Crystal & System & Functional & Remark & Lowest segregation energy relative to the same kind of site in bulk NiAl (negative if bound) [eV] \\
\hline
Si-substituted Σ5 (210)[001] STGB (Al site) of CsCl-type NiAl & segregant areal density 1.36 nm^-2 & DFT (r2SCAN) & not checked against measurements & -0.28 \\